First-principles data

Ni5S5O3 (Cm)
functional: HSE12s
remark: doubtful: it includes the strain energy of another functional's geometry
enthalpy of mixing ΔH_mix from the C2/m end members Ni5O8 and Ni5S8: 311.4 meV/atom